| Crystal | Space group | Functional | Mass per unit volume [g cm⁻³] | E$_{hull}$ (compound itself excluded from the hull) [meV/atom] | Cohesive energy [eV atom⁻¹] |
|---|---|---|---|---|---|
| Li4Ta3NbO12 | R3 | r²SCAN+rVV10 | 6.82 | 1 | 6.57 |